DFT results

| formula | symmetry | system | functional | remark | valence band maximum below the vacuum level [eV] | observed |
|---|---|---|---|---|---|---|
| KCN | Cc | (010) surface, 10.9 Å film | optB86b-vdW | - | 6.08 | - |
| Ga2 O7 V2 (010) | C2/m, No. 12 | 8.5 Å thick film | r2SCAN+rVV10 | - | 5.17 | - |
| ordered PbSe0.5Te0.5 (100) | Pmmn, No. 59 | 13.3 Å thick film | DFT-r2SCAN | - | 4.76 | - |
| In1 Sb1 (001) | P4_2/mnm, No. 136 | 11.6 Å thick film | DFT (LDA) | - | 4.69 | In1 Sb1 (F-43m): ionisation energy 4.77 eV (photothreshold) |
| Cl6 Cs1 V1 (010) | C2/m, No. 12 | 13.8 Å thick film | WC | - | 6.87 | - |
| Pt1 Se6 Sn1 Ti1 | P312, No. 149 | isolated sheet, number of layers: 4 | r2SCAN+rVV10 | - | 6.00 | - |
| Ti2Ni2AlBi | I-42d | (110) surface, 10.3 Å film | DFT-r2SCAN | - | 4.06 | - |
| Ca2CdI6 | C2/m | sheet, 2 layers | HSE06+D3 | - | 7.27 | - |
| As2 Sr3 (010) | Immm, No. 71 | 6.0 Å thick film | DFT-PBEsol | - | 2.96 | - |
| Pb2SnS3 | Immm | (001) surface, 12.4 Å film | DFT (LDA) | - | 4.30 | - |
| Cs2 Se4 Sn2 Sr1 (010) | C2/m, No. 12 | 4.2 Å thick film | HISS | doubtful: the cells may differ in a second way, such as a distortion that only some of them made, so their differences needn't come from the stated change | 4.78 | - |
| ordered Sn0.5Ge0.5S0.5Se1.5 | P2_1/m, No. 11 | isolated sheet, number of layers: 2 | DFT (LDA) | - | 6.04 | - |
| F4 In2 Pb1 | I4/mmm, No. 139 | isolated sheet, 1 layer thick | HISS+SOC | - | 5.90 | - |
| Ca3Ag2F8 | P2/m | (100) surface, 6.7 Å film | DFT (LDA) | - | 6.23 | - |
| Pt1 Se6 Sn2 | P-31m, No. 162 | isolated sheet, 1 layer thick | vdW-DF2 | - | 6.33 | - |
| Al3 Ga2 In1 P6 (100) | C2, No. 5 | 17.6 Å thick film | DFT-r2SCAN | - | 5.80 | - |
| Cl1 Tl1 (001) | Fm-3m, No. 225 | 12.7 Å thick film | DFT-HSE06 | - | 6.09 | - |
| Sb2 Sr2 Te1 (101) | I4/mmm, No. 139 | 4.2 Å thick film | DFT-HSE06 | - | 3.60 | - |
| As1 Ca1 K1 (100) | P4/nmm, No. 129 | 10.1 Å thick film | TASK | - | 2.91 | - |
| In1 La1 O1 Se2 (110) | Aem2, No. 39 | 7.9 Å thick film | DFT-r2SCAN | - | 5.59 | - |
| α-TeO2 (101) | - | 8.1 Å thick film | DFT (LDA) | - | 6.31 | - |
| Hf2 Se6 Ti1 | - | neutral Hf-on-Ti antisite defect (HfTi) in a sheet, supercell size: 36 atoms | rMS-RPBEl | - | 5.44 | - |
| BaSbSe2F | P21/c | sheet, 1 layer | r2SCAN+rVV10 | - | 5.84 | - |
| TeO3 | R-3c | (10-10) surface, 7.2 Å film | DFT-PBEsol | - | 8.27 | - |
| Ca2PbI6 | P-31m | sheet, 1 layer | HSE06+D3 | - | 7.08 | - |
| HgSnSe | P3m1 | (11-20) surface, 6.2 Å film | DFT (LDA) | - | 5.04 | - |
| Be1 S2 Zn1 (010) | Cm, No. 8 | 7.2 Å thick film | r2SCAN+D4 | - | 6.56 | - |
| Ca1 Cu1 La1 Te3 (110) | P2_1/m, No. 11 | 7.7 Å thick film | TASK | - | 4.31 | - |
| Br1 K3 O1 (101) | P4/mbm, No. 127 | 10.6 Å thick film | HISS | - | 2.58 | - |
| In2 P2 Sr1 (11-20) | R-3m, No. 166 | 4.1 Å thick film | r2SCAN+D3(BJ)-ATM | - | 3.88 | - |
| PbPo | Fm-3m | (001) surface, 16.4 Å film | DFT-HSE06 | - | 4.71 | - |
| Ba4 Br5 Sb1 (110) | C2/m, No. 12 | 4.7 Å thick film | DFT-r2SCAN | - | 3.92 | - |